Computed values

Compound  Symmetry  Method  Result  measured
monoclinic AuAsTeO₆  C2, No. 5  DFT (r2SCAN)  ρ 6.32 g/cm³; cohesion energy 3.67 eV/atom  -
orthorhombic Fe₄AlB₄  Immm, No. 71  DFT (r2SCAN)  ρ 6.28 g/cm³; decomposition energy (negative if stable) 5 meV/atom; cohesion energy 5.51 eV/atom; density of states at the Fermi energy 0.38 per eV per atom  -
hexagonal Hf₅Sn₂B₈  P6̄m2, No. 187  DFT (r2SCAN)  ρ 10.80 g/cm³; decomposition energy (negative if stable) 33 meV/atom; cohesion energy 6.73 eV/atom; density of states at the Fermi energy 0.12 per eV per atom  -
tetragonal Ca₃Ga₂Sn₃O₁₂  I4₁/acd, No. 142  DFT (r2SCAN)  ρ 5.22 g/cm³; decomposition energy (negative if stable) 10 meV/atom; cohesion energy 5.19 eV/atom  -
tetragonal Sr₄Ca₉Cd₄O₁₇  P4/mmm, No. 123  DFT (r2SCAN)  ρ 4.62 g/cm³; decomposition energy (negative if stable) 118 meV/atom; cohesion energy 4.90 eV/atom  -
tetragonal RhIr₈  I4/mmm, No. 139  DFT (r2SCAN)  ρ 21.40 g/cm³; decomposition energy (negative if stable) -3 meV/atom; cohesion energy 6.95 eV/atom; density of states at the Fermi energy 0.85 per eV per atom  -
TiPt5Si  Cm  DFT (r2SCAN)  ρ 16.34 g/cm³; decomposition energy (negative if stable) 207 meV/atom; cohesion energy 6.09 eV/atom; density of states at the Fermi energy 0.42 per eV per atom  -
tetragonal Ca₇Cu₈ZnO₁₆  P4̄m2, No. 115  hybrid DFT (HSE06)  ρ 4.92 g/cm³  -
wurtzite InN  P6₃mc, No. 186  r2SCAN+rVV10  ρ 6.91 g/cm³; cohesion energy 3.86 eV/atom  density = 6.88 g/cm³ (hexagonal, 298 K), cohesive energy = 175.2 kcal/mol, or 3.799 eV per atom
rhombohedral CaCoSi₂  R3̄m, No. 166  DFT (r2SCAN)  ρ 3.76 g/cm³; decomposition energy (negative if stable) 54 meV/atom; cohesion energy 4.53 eV/atom; density of states at the Fermi energy 0.48 per eV per atom  -
cubic MgPtGa  F4̄3m, No. 216  DFT (r2SCAN)  ρ 8.65 g/cm³; decomposition energy (negative if stable) 92 meV/atom; cohesion energy 4.10 eV/atom; density of states at the Fermi energy 0.42 per eV per atom  -
cubic Pr₃Al₃V₂O₁₂  Ia3̄d, No. 230  DFT (r2SCAN)  ρ 5.42 g/cm³  -